crystal  symmetry  case  functional  result
AsIrS  Pbca, No. 61  -  r²SCAN+rVV10  atomic volume 16.5 Å3/atom
ordered ZnHf0.5Ti0.5N2  Cc, No. 9  -  PBEsol  formation enthalpy -0.97 eV/atom
Rb2PdGe2S6  Immm  -  HSE06  calculated energy gap 2.55 eV
PtO2 (platinum dioxide)  Cmce, No. 64  temperature: 600, bands: hse06, doping: 21  Boltzmann transport at a constant relaxation time (r²SCAN's bands fitted to HSE06's, with spin-orbit coupling)  thermopower at 600 K for hole doping of 10²¹ cm⁻³ within the constant scattering time approximation 255 μV K⁻¹; conductivity effective mass m*c at 600 K for a hole concentration of 10²¹ cm⁻³ 3.66 m_0; Fermi surface complexity factor at a hole concentration of 10²¹ cm⁻³ and 600 K 3.0; maximum p-type power factor at 600 K (τ = 10 fs) 50.2 μW/(cm K²); doping-optimized p-type power factor along the most favorable axis at 600 K for a 10 fs scattering time 77.0 μW/(cm K²); p-type PF_best/PF_worst at 600 K and the optimal doping for the best axis 33.0
AgAl2O8Si2Tl  R3, No. 146  -  r2SCAN  shear modulus of elasticity 26 GPa; Young modulus 65 GPa
ordered K0.5Na0.5SbSe2  P1, No. 1  -  r²SCAN, of the electrons alone, at long wavelengths  refr. index 2.547; birefringence δ 0.498
C6TiV5  C2/m, No. 12  -  linear response in r²SCAN  λe-ph 0.86
In2Se3 (indium(III) selenide)  Cmc21, No. 36  carriers: electrons  HSE06  HSE06 electron effective mass along the lightest direction 0.21 m_0; HSE06 electron effective mass along the heaviest direction 0.45 m_0; assured electron density-of-states effective mass (HSE06) 0.29 m_0; electron complexity factor (HSE06) 1; assured Nv*K* for electrons (HSE06) 1; min[E_CB2(k) − E_CB1(k)] for k near the CBM (HSE06) 0.47 eV